With r²SCAN+rVV10, we obtain for substitutional bismuth on the selenium site (Bi<sub>Se</sub>) in GaInAg<sub>2</sub>Se<sub>2</sub>Te<sub>2</sub> (C2) (1 out of 8) a M<sub>tot</sub> per cell of 1 Bohr magnetons and a maximum atom-resolved spin moment of 0.254 Bohr magnetons.
Calculations on the (100) surface of Nb8Au (I4/mmm) (14.5 Å film) with HSE06 hybrid DFT (remark: doubtful: it includes the strain energy of another functional's geometry) yield a specific surface energy of 2.97 J m-2.
Calculations on substitutional tantalum on the tungsten site (Ta<sub>W</sub>) (site 2 of 3) in CrMoW<sub>3</sub>N<sub>5</sub> (P3m1) (1 out of 12) with r2SCAN meta-GGA yield a near-Fermi-level density of states (DOS, window half-width ≈ 0.4 eV) of 0.620 states/eV per atom.
With r²SCAN+rVV10, we obtain for a neutral Ti vacancy (next to 2 C and 1 N) in Ti8C3N2 (C2/m) (26-atom cell, from the pure elements) a ΔE<sub>f</sub> of 4.10 eV.
Calculations on PdZnIr<sub>2</sub>La<sub>2</sub> (C2/m) with DFT (PBEsol) yield a bulk elastic modulus of 140 GPa.
Calculations on the (100) ThCsS<sub>2</sub>F surface (P2<sub>1</sub>/m) (7.9-Å-thick slab) with HSEsol yield a theoretical band-gap energy of 3.94 eV.
With PET-OMat-S (machine-learned potential), we obtain for NiZn<sub>4</sub>P<sub>7</sub> (P1) (near configuration) a pair association energy (negative favors association) of -1.204 eV.
With DD-r²SCANH, we obtain for a neutral P vacancy in LiMnPO4 (Cmcm) (28-atom cell) (remark: not the ground state) a M<sub>tot</sub> per cell of 15 Bohr magnetons and a maximum atom-resolved spin moment of 3.908 Bohr magnetons.
Calculations on the (11-20) MgCa<sub>4</sub>Te<sub>5</sub> surface (R-3m) (4.4-Å-thick slab) with HSEsol yield a VBM depth below vacuum of 5.32 eV.
Calculations on the neutral oxygen vacancy (V<sub>O</sub>) (site 3 of 4) in GeNO<sub>2</sub> (Pm) (cell size N<sub>atoms</sub> = 32) with r²SCAN+D3(BJ) yield a theoretical maximum bandgap in the neighbourhood of the Fermi energy of 3.005 eV and a theoretical E<sub>LUMO</sub> − E<sub>HOMO</sub> of 3.005 eV.
Calculations on MoTiSiGe (Pmm2) with DFT (PBEsol) yield a near-Fermi-level density of states (DOS, window half-width ≈ 0.4 eV) of 0.598 states/eV per atom.
With rVV10, we obtain for the (11-20) ordered In<sub>0.75</sub>Al<sub>0.25</sub>Sb surface (P3m1) (11.3-Å-thick slab) a conduction band minimum below the vacuum level of 4.03 eV.
Calculations on substitutional sulfur on the selenium site (S<sub>Se</sub>) in SnHf<sub>4</sub>C<sub>2</sub>Se (P-6m2) (1 out of 4) with r2SCAN meta-GGA yield a ΔE<sub>sub</sub> of -0.72 eV.
Calculations on In<sub>5</sub>CoHf (P4/mmm) with DFT (PBEsol) yield a near-Fermi-level density of states (DOS, window half-width ≈ 0.4 eV) of 0.478 states/eV per atom.
Calculations on substitutional chlorine on the sulfur site (Cl<sub>S</sub>) in ZnBe<sub>3</sub>S<sub>2</sub>Se<sub>2</sub> (Cmm2) (1 out of 8) with r2SCAN meta-GGA yield a lattice parameter along the a axis of 7.370 Å, a lattice constant b of 7.307 Å, a lattice parameter c of 5.128 Å and a relative change in volume per atom of 1.185 %.
Calculations on tetragonal Ba2ThS6 (#137) with HSE06 hybrid DFT yield a formation energy of -1.85 eV/atom.